We ran r²SCAN+U on Rb3SrMn2F9 [P-3m1, No. 164] and found that its formation energy from the elements is -3.2 eV atom⁻¹. When AgMnAs2O7 [C2, No. 5] is calculated with r²SCAN+U, the principal EFG component Vzz at the Ag site is -6.88 ×10²¹ V/m², the asymmetry parameter of the electric field gradient at Ag is 0.80, the principal EFG component Vzz at the Mn site is 4.06 ×10²¹ V/m², the asymmetry parameter of the electric field gradient at Mn is 0.02, the magnitude of e²qQ/h at the Mn site is 32.4 MHz and the highest Mn NQR frequency is 9.73 MHz. When PbMnInCl5 [C2/c, No. 15] is calculated with r²SCAN+U+rVV10, the energy separation to the next valence band of the same spin is 0.05 eV. We ran DFT-r2SCAN on Cu5Au [P4/mmm] and found that its Fermi-level DOS projected onto Cu 3d orbitals (per eV per Cu atom) is 0.098 and its Fermi-level DOS projected onto Au 5d orbitals (per eV per Au atom) is 0.082. When FeNi4Al [C2/m] is calculated with DFT-r2SCAN, the net magnetization is 0.0 μB/atom. When NiZn2 [Pnma, No. 62] is calculated with DFT-r2SCAN, the principal EFG component Vzz at the Ni site is -1.82 ×10²¹ V/m², the asymmetry parameter of the electric field gradient at Ni is 0.21, the magnitude of e²qQ/h at the Ni site is 7.15 MHz and the highest Ni NQR frequency is 3.60 MHz. We ran DFT-r2SCAN on Y4Co2Sn5 [C2/m] and found that its elastic constant C44 is 54.7 GPa, its elastic constant C55 is 48.4 GPa, its elastic constant C66 is 40.7 GPa, its elastic constant C15 is -0.1 GPa, its elastic constant C25 is 2.3 GPa and its elastic constant C35 is -0.1 GPa. We ran r²SCAN+rVV10 shifted to the HSE06 gap on C20H10O2 [C2/c, No. 15] and found that its calculated absorption onset relative to the band gap is 0.00 eV, its optical absorption edge at 10 μm⁻¹ (direct transitions only) is 2.55 eV, its linear absorption coefficient (direct transitions, 589 nm) is 0.00 per μm and its maximum theoretical PV efficiency for a 0.5-micrometer-thick absorber (direct absorption only) is 10.0 %. We ran r²SCAN shifted to the HSE06 gap on Ba2CuUO6 [I4/mmm, No. 139] and found that its refractive index in the long-wavelength limit is 2.13, its optical permittivity ε_opt is 4.53, its n at 589 nm is 2.20, its Δn(λ → ∞) is 0.089, its birefringence at 589 nm is 0.120 and its Abbe's number is 21. We ran r²SCAN+rVV10 on Fr3InBi2 [Ibam, No. 72] and found that its mean Bader atomic volume of francium is 49.4 Å^3, its mean Bader atomic volume of indium is 27.9 Å^3 and its mean Bader atomic volume of bismuth is 59.0 Å^3. When Ir-193 Mossbauer data on YbMnIrGe2 [I-4m2, No. 119] is calculated with DFT-r2SCAN, the chemical isomer shift of Ir relative to iridium metal is -0.30 mm/s. When C16H16O14U [P-1, No. 2] is calculated with r²SCAN+rVV10, the calculated smallest direct band-gap energy Eg,dir is 1.70 eV and the calculated fundamental gap including spin–orbit effects is 1.51 eV. When YF3 [Cmcm] is calculated with DFT-r2SCAN, the electron mass parallel to the b-axis is 1.2 m0, the electron effective mass along [100] is 1.6 m0 and the me* along c is 2.3 m0. When MgNi [P6_3/mmc, No. 194] is calculated with DFT-r2SCAN, the Drude plasma energy ħΩ_p is 3.68 eV, the rms Fermi velocity ⟨v_F²⟩^(1/2) is 3.38 ×10⁵ m/s, the product of resistivity and mean free path is 13.2 ×10⁻¹⁶ Ω m², the ħω_p,min is 3.34 eV, the largest principal plasma frequency is 3.84 eV and the ρλ product along the best axis is 12.3 ×10⁻¹⁶ Ω m². When Pd6B [Fddd] is calculated with DFT-r2SCAN, the L* value is 82, the a* is 1, the b* (CIELAB color) is 3 and the C* (CIELAB color) is 3. We ran DFT-r2SCAN on CaIrAl2 [Pnma] and found that its mean Bader atomic volume of calcium is 13.5 Å^3, its mean Bader atomic volume of iridium is 41.5 Å^3 and its mean Bader atomic volume of aluminum is 10.5 Å^3. We ran DFT-HSE06 on TlPm(SO4)2 [C2/m, No. 12] (remark: 4f levels left out) and found that its calculated Eg is 6.7 eV. When Sr2RhRuO8 [P1, No. 1] is calculated with DFT-r2SCAN, the mean Bader atomic volume of strontium is 17.1 Å^3, the mean Bader atomic volume of rhodium is 10.2 Å^3, the mean Bader atomic volume of ruthenium is 9.2 Å^3 and the mean Bader atomic volume of oxygen is 14.8 Å^3. When BaLaCuRuO6 [I-4, No. 82] is calculated with r²SCAN+U, the magnitude of e²qQ/h at the La site is 67.7 MHz, the highest La NQR frequency is 14.5 MHz, the principal EFG component Vzz at the Cu site is -19.3 ×10²¹ V/m², the asymmetry parameter of the electric field gradient at Cu is 0.00, the magnitude of e²qQ/h at the Cu site is 102 MHz and the highest Cu NQR frequency is 51.2 MHz. We ran r²SCAN+rVV10 on CoGeTe3 [R-3] and found that its centre of gravity of the occupied Te 5s states with respect to the top of the valence band is -11.43 eV, its number of electrons in occupied 5p states per Te atom is 4.2 and its centre of gravity of the occupied Te 5p states with respect to the top of the valence band is -3.18 eV. We ran DFT-r2SCAN on NdMnSi2 [Cmcm, No. 63] and found that its NN Si–Si separation is 2.37 Å, its nearest-neighbour bond length d(Mn–Si) is 2.45 Å and its nearest-neighbour bond length d(Nd–Si) is 3.13 Å. We ran DFT-r2SCAN on SrRhGa2 [Cmcm, No. 63] and found that its real relative permittivity (n² − k²) at 633 nm is -7.7 and its imaginary part of the dielectric function at 633 nm is 9.8. We ran DFT-r2SCAN on Y2Au3Ga2 [C2/m] and found that its unscreened plasma energy of the conduction electrons is 3.93 eV, its minimum unscreened plasma energy over polarizations is 2.44 eV, its lowest plasmon energy is 13.07 eV, its plasmonic figure of merit −ε′/ε″ at 633 nm is 0.14, its absorptance averaged over the solar spectrum in the opaque limit is 41 % and its visible transmittance T_vis at a film thickness of 10 nm is 23 %. When Hf3Ti4Bi2 [C2/m] is calculated with DFT-r2SCAN, the ρ × λ (worst axis) is 50.4 ×10⁻¹⁶ Ω m².